ordered AlAs₀.₂Sb₀.₈ (R3m) (at 3 GPa) was studied in HSE06, where its calculated E_g equals 1.2 eV. Sn3SeTe2 (P-3m1) (on the lattice of Ge3SeTe2) was studied in HSE06, where its calculated E_g equals 0.0 eV. In₃P₂As (P3̄m1) (under uniaxial strain of -1% in the [0001] direction) was studied in GGA-PBEsol, where its calculated E_g equals 0.0 eV. Within optB88-vdW, MgSr₄AsP₇ (Cm) is found to have a calculated E_g of 1.0 eV. AlBN₂ (P4̄m2) (at 7.5 GPa) was studied in B3PW91, where its calculated E_g equals 4.3 eV. Within SCAN, Pt₂PdSrO₆ (Cmmm) (+4.5% equibiaxial strain in (100)) is found to have a calculated E_g of 0.0 eV. Cu₂PtCo (C2/m) was studied in HSE06, where its calculated E_g equals 0.0 eV. VZr₂N₃ (Amm2) (constrained to the Nb₂VN₃ lattice) was studied in HSE06, where its calculated E_g equals 0.0 eV. Nb₂TaCN₂ (Amm2) was studied in r²SCAN, where its calculated E_g equals 0.0 eV. ordered Si₀.₁₂₅Ge₀.₈₇₅ (P4̄m2) (at 2 GPa) was studied in GGA-PBEsol, where its calculated E_g equals 0.2 eV. Mg₄PbS₃Se₂ (C2/m) was studied in HSE06, where its calculated E_g equals 2.6 eV. Within HSE06, Al₃P₂As (Imm2) (at 1 GPa) is found to have a calculated E_g of 2.1 eV. AlCaF₆ (Fm3̄m) (under uniaxial strain of +0.75% in the [111] direction) was studied in vdW-DF3-opt1, where its calculated E_g equals 0.0 eV. Within HSE06, ZnCu₂Cl₄ (I4̄2m) is found to have a calculated E_g of 3.2 eV. Within HSE06, TaMg₂O₃ (C2/m) is found to have a calculated E_g of 0.0 eV. Within r²SCAN, RuPt (P4/mmm) (+2.25% shear strain between [100] and [001]) is found to have a calculated E_g of 0.0 eV.